Simulation summary

compound  system  theory  remark  initial-state Zn 1s binding-energy shift (relative to its element's mean in the defect-free film) [eV]  initial-state Zn 1s binding-energy shift (relative to the same atom without the defect) [eV]
amorphous ternary oxide containing indium and zinc in a mole ratio of 1 to 3  Zn atom (bonded to 5 O; to 4 O without the defect; 3.38 Å from the defect) at interstitial H (charge -1; as H on metal; nearest metals Zn at 1.7 Å, In at 1.9 Å, Zn at 2.2 Å, In at 2.5 Å and Zn at 2.9 Å)  r2SCAN meta-GGA  not checked against measurements; a learned potential made the glass; usually not the lowest form at this charge; without the cell's charged background, about 0.2 eV higher per unit of positive charge; with the core hole its sign may differ  -0.32  -0.01